B3LYP-D4/C-PCM with 12 explicit outer waters run on uncharged aqueous species [SbF3(H2O)2], roughly square pyramidal, singlet finished: d_avg(Sb–F) = 2.037 Å, ⟨r(Sb–OH2)⟩ = 2.438 Å, number of H-bonds donated by the solute to the outer waters = 4, no. of H-bonds accepted from outer H₂O = 2